Crystal; Case; Functional; Principal ¹⁷O hyperfine value (smallest in size) [MHz]; Principal ¹⁷O hyperfine value (middle in size) [MHz]; Principal ¹⁷O hyperfine value (largest in size) [MHz]; Core-polarization part of the isotropic ¹⁷O hyperfine coupling [MHz]
α-aluminum(III) oxide; O–La complex (O_i–La_Al), charge +2, spin 1, about C1 symmetry, nucleus: O with 3 Al at 1.88 to 2.01 Å and 1 O at 2.10 Å, with the most spin; HSE; 16.8; 17.0; -123; 39.3